First-principles data

- monoclinic CaFe2O2(AsO4)2 (C2/m, no. 12): r²SCAN+U shifted to the HSE06 gap refractive index at 589 nm (at 13° from c) 2.35, refractive index at 589 nm (at 37° from a) 2.66, refractive index at 589 nm (along b) 3.24
- KMn2O(HPO4)(PO4) (P21/m): r²SCAN+U shifted to the HSE06 gap refractive index at 589 nm (along b) 1.78, refractive index at 589 nm (nearly perpendicular to the bc plane) 1.84, refractive index at 589 nm (at 4° from c) 1.88
- Ba2B2O5 (P21/c): r²SCAN shifted to the HSE06 gap refractive index at 589 nm (along b) 1.68, refractive index at 589 nm (at 39° from a) 1.70, refractive index at 589 nm (at 51° from c) 1.72
- C14H15BrN2O (P-1): r²SCAN+rVV10 shifted to the HSE06 gap refractive index at 589 nm (at 33° from a) 1.61, refractive index at 589 nm (at 46° from c) 1.88, refractive index at 589 nm (at 38° from b) 2.02